Simulation summary

With DFT (r2SCAN), we obtain for W on the Si sublattice at the Σ5 (310)[001] symmetric tilt GB of NiSi2 with the fluorite structure (preferred segregation site, areal solute density 1/0.92 nm⁻²) a closest W-Si separation at the solute atom of 2.45 Å, a closest W-Ni separation at the solute atom of 2.68 Å, a net Bader charge of the W solute of 0.41 e and a tungsten solute atomic volume from Voronoi analysis of 13.0 Å^3.